Computed values

With r²SCAN+D4, we obtain for a (100) film of In2NP (about 8 Å thick (on the ordered crystal's own axes), with As for the outermost P) an E_vac − E_VBM of 5.41 eV.

Calculations on NiPtAg₆Cu₈ (Pm) with DFT (PBEsol) yield an atomic volume of 13.6 A^3/atom.

With DFT (PBE), we obtain for Ba2TeS5 (Cmm2) a maximum zone-centre vibrational frequency of the computational cell of 411.3 cm^-1.

With DFT (PBEsol), we obtain for Y₂Sc₂InGa₂N₇ (Imm2) (remark: doubtful) a CBM effective mass of 0.34 m_e.

With DFT (LDA), we obtain for MnIn₂O₄ (Fd3̄m) (remark: not the ground state) a largest local spin magnetic moment μ_spin of 3.943 μB.

With DFT (PBEsol), we obtain for ordered ZrVGe₀.₅Si₀.₅ (P4mm) a mean density of states in a window of roughly ±0.4 eV centred on EF of 0.518 states/eV per atom.

Calculations on NiAs-type SnCu (P6₃/mmc) with DFT (PBEsol) yield a mean density of states in a window of roughly ±0.2 eV centred on EF of 0.326 states/eV per atom and a mean Fermi speed of 11.61 10⁵ m/s.

Calculations on Zn substituting for Ga in a sheet of GaS (1 in 18) with DFT (PBEsol) yield a total spin moment per cell of 1 μB and a largest local spin magnetic moment μ_spin of 0.118 μB.

With DFT (PBEsol), we obtain for an In-on-Zn substitution (InZn) (site 1 of 5) in MgZn₅S₃Se₃ (P3m1) (1 in 15) (remark: doubtful: the moment doesn't fit the electron count, so bands are partly filled on this k-mesh) a calculated largest energy gap near the Fermi level of 1.208 eV and a calculated HOMO-LUMO gap of 0.000 eV.

With DFT (PBE), we obtain for titanium monosilicide (TiSi) (Cmmm) a mean density of states in a window of roughly ±0.2 eV centred on EF of 0.564 states/eV per atom.

With DFT (LDA), we obtain for IrPd₂NiGe₂(001) surface (P4̄m2) (12.9 Å film) a mean density of states in a window of roughly ±0.2 eV centred on EF of 0.489 states/eV per atom.

With vdW-DF-C09, we obtain for the (100) surface of HfZrAs4 (Pmn21) (7.3 Å film) (remark: doubtful: it includes the strain energy of another functional's geometry) a γ_surf of 1.55 J/m2.

Calculations on neutral Ga on the In site (GaIn) in CuPt-type In₀.₅Ga₀.₅P (28-atom cell) with DFT (PBEsol) yield a mean outward relaxation of the nearest neighbours around the defect of -0.140 Å and a displacement d_max of the most displaced host atom of 0.148 Å.

With HSEsol, we obtain for CsRbK2Se6 (Cm) a calculated VBM–CBM gap of 1.47 eV.

With DFT (r2SCAN), we obtain for a neutral Mg interstitial (Mgᵢ) in Mg₇La (P4/mmm) (under +2% of biaxial strain in the (001) plane, 64-atom cell, La-rich) (remark: doubtful: it includes the strain energy of another functional's geometry) a defect formation enthalpy ΔHf of 2.49 eV.

Calculations on Ir substituting for Pt in pyrite-type PtSb2 (Pa-3) (1 in 8) with DFT (PBEsol) yield a cell length a of 6.452 Å, an average distance from the impurity site to the 6 nearest atoms of 2.638 Å and a relative change in volume per atom of -0.381 %.

With optB88-vdW, we obtain for a two-dimensional structure of BiSbSeTe₂ (R3m) (2 layers) (remark: doubtful) an E_vac − E_VBM of 4.83 eV.

Calculations on the (110) surface of CoFe (Cmme) (9.1 Å film) with MACE-MPA-0 (machine-learned potential) yield a γ_surf of 2.55 J/m2.

Calculations on the neutral Cu interstitial (Cuᵢ) in Ga₅AlP₆ (P1) (24-atom cell, from the pure elements) with revPBE (remark: doubtful: it includes the strain energy of another functional's geometry) yield a defect formation enthalpy ΔHf of 2.09 eV.

With DFT (r2SCAN), we obtain for an Al-on-Cd substitution (AlCd) in ordered Zn₀.₅Cd₀.₅Ge₀.₅Si₀.₅O₃ (R3) (1 in 4) a cell length a of 4.946 Å, a length of lattice vector c of 14.28 Å, an average distance from the impurity site to the 6 nearest atoms of 2.051 Å and a relative change in volume per atom of -1.304 %.

Calculations on the (110) surface of B2 TiRu (Pm-3m) (8.6 Å film) with PET-MAD-S 1.6 (machine-learned potential) yield a γ_surf of 2.80 J/m2.

With DFT (PBEsol), we obtain for a Ge-on-Ga substitution (GeGa) (site 1 of 2) in YScGaN₃ (P3m1) (25% Ge) a cell length a of 3.213 Å, a length of lattice vector c of 15.51 Å, an average distance from the impurity site to the 6 nearest atoms of 2.150 Å and a relative change in volume per atom of -0.199 %.

With HSE06@PBE, we obtain for zinc-blende cadmium telluride(110) surface (F4̄3m) (11.7 Å film) a conduction band minimum below the vacuum level of 3.79 eV. In experiments on CdTe (cubic, F-43m), the electron affinity is 4.28 eV.

With DFT (r2SCAN), we obtain for TiSiCO₆ (P2) a calculated VBM–CBM gap of 4.22 eV.